Calculated properties

RPBE run on Sr3Zr3Sn2C2 [P-4m2] finished: density of states N(E) averaged over approximately E_F ± 0.2 eV = 0.627 states/eV per atom
r2SCAN run on ScNbB4 [P6/mmm] finished: V/N = 9.5 A^3/atom
SevenNet-l3i5 (machine-learned potential) run on HfSi5Ge6 [C2] finished: incompressibility = 73 GPa
PBEsol run on Zn3S2Se [Cc], -2.4% axial strain in the [100] direction finished: theoretical band gap = 1.89 eV